Computed values

Task: estimate the r2SCAN+rVV10 result for an N atom (bonded to N, and to 3 Al of the surface) of intact adsorbed N2O on clean (111) surface of aluminum (surface coverage 0.91 nm⁻²) (remark: at best metastable, as a reacted form is lower).
Answer: internuclear distance of the nitrogen-nitrogen bond 1.34 Å, distance from N to the nearest surface Al atom 1.95 Å, max. N-Al bond length (adsorbate-substrate) 2.02 Å and vertical distance above the highest heavy atom of the adsorbate-free surface 1.1 Å